Computed values

| Formula | Space group | Case | Functional | Remark | Average Fermi velocity [×10⁵ m/s] |
|---|---|---|---|---|---|
| ZrTi2O | Cmmm, no. 65 | r2SCAN-optimized geometry with lattice parameters c < a < b | r2SCAN + SOC | - | 3.95 |
| cubic YSn3 | - | cell and coordinates from the r²SCAN meta-GGA | HSE06 | - | 11.7 |
| Ca2Ni12As7 | P-6, no. 174 | cell and coordinates from the r²SCAN meta-GGA | PBEsol | - | 2.26 |
| Li4Ba3Sn8 | C2/m, no. 12 | structure optimized with r2SCAN, axes chosen so that a > c > b | HSE06 | - | 4.87 |
| SrAu2Al2 | P4/nmm, no. 129 | cell and coordinates from the r²SCAN meta-GGA | HSE06 | - | 7.93 |
| Ti2Sn3 | Cmce, no. 64 | r2SCAN-relaxed structure, a < c < b | HSE06 | - | 4.41 |
| LaPdSb2 | P4/nmm, no. 129 | cell and coordinates from the r²SCAN meta-GGA | HSE06 | without dispersion, so weakly bound layers or chains may lie too far apart | 6.42 |
| Cu2GeS3 | Imm2, no. 44 | r2SCAN-relaxed structure, a < c < b | PBEsol | its Fermi surface is small, so slight doping could change this greatly; it has a gap, or nearly one, in some functional, so may be no metal | 2.82 |